Simulation summary

[r²SCAN+rVV10 with HSE06 band edges] R-3c Al2O3(01-12) on R-3c TeO3(01-12): band offset VBM(Al2O3) − VBM(TeO3) = -0.242 eV, band offset CBM(Al2O3) − CBM(TeO3) = 4.81 eV
[r2SCAN meta-GGA] GaGeO3 (P-31m, No. 162): V/N = 12 A^3/atom
[r²SCAN+rVV10 with HSE06 band edges] B1 KI(110)/cubic GaAs(110) interface: band offset VBM(KI) − VBM(GaAs) = -2.19 eV, band offset CBM(KI) − CBM(GaAs) = 1.21 eV
[r²SCAN+rVV10] trigonal Sb2Te(0001)/hexagonal MoS2(0001) interface (remark: this method failed a lab check: work of separation): ideal work of separation = 0.284 J/m2
[r²SCAN+rVV10] Pm-3m NdZn(110) on P-6m2 WC(10-10): ideal work of separation = 3.46 J/m2, closest atomic contact across the interface = 2.04 Å, Φ(NdZn) − Φ(WC) = -2.16 eV
[r²SCAN+rVV10] fcc Cu(100)/tetragonal Zr3GeO8(001) interface (remark: this method failed a lab check: work of separation): ideal work of separation = 1.08 J/m2
[r²SCAN+rVV10 with HSE06 band edges] tetragonal NdOBr(001)/tetragonal CdSnP2(100) interface (remark: 4f levels left out): band offset VBM(NdOBr) − VBM(CdSnP2) = -2.17 eV, band offset CBM(NdOBr) − CBM(CdSnP2) = 2.12 eV
[r²SCAN+rVV10 with HSE06 band edges] orthorhombic Ba5Sb4(100) with an orthorhombic Pd2B(010) overlayer (remark: this method failed a lab check: a barrier's change between two metals on one substrate): barrier height Φ_Bn = 0.213 eV, barrier height Φ_Bp = 0.501 eV
[HSE06 + spin-orbit coupling] Ge/In0.125Al0.0625Ga0.8125As0.4375P0.5625 grown on GaAs(110): band offset VBM(Ge) − VBM(In0.125Al0.0625Ga0.8125As0.4375P0.5625) = 0.815 eV, computed bandgap of Ge = 0.711 eV, computed bandgap of In0.125Al0.0625Ga0.8125As0.4375P0.5625 = 1.70 eV
[r²SCAN+rVV10 with HSE06 band edges] B2 TlCl(110)/tetragonal CuGaS2(101) interface, lattice match 2: band offset VBM(TlCl) − VBM(CuGaS2) = -1.58 eV, band offset CBM(TlCl) − CBM(CuGaS2) = -1.50 eV
[r²SCAN+rVV10] cubic HfN(100)/cubic perovskite RbCaF3(100) interface (remark: this method failed a lab check: work of separation): ideal work of separation = 1.41 J/m2
[r²SCAN+rVV10] TiN(001) on Al2O3(11−20) (corundum structure): interfacial separation = 2.06 Å
[r²SCAN with HSE06 band edges] Cu3Ru on amorphous SiO2 (remark: a learned potential made the glass; doubtful): barrier height Φ_Bp = 5.12 eV
[r²SCAN+rVV10 with HSE06 band edges] rhombohedral RbDyS2(11-20)/cubic SrTiO3(110) interface, lattice match 2 (remark: 4f levels left out): band offset VBM(RbDyS2) − VBM(SrTiO3) = 1.70 eV, band offset CBM(RbDyS2) − CBM(SrTiO3) = 1.50 eV
[r²SCAN+rVV10] cubic YN(100)/SiO2(100) [I-42d] interface, lattice match 2: closest atomic contact across the interface = 1.71 Å
[r²SCAN+rVV10] HfNBr bilayer (space group No. 59) (remark: this method failed a lab check: normal stiffness): normal stiffness K_n = 37.3 GPa/nm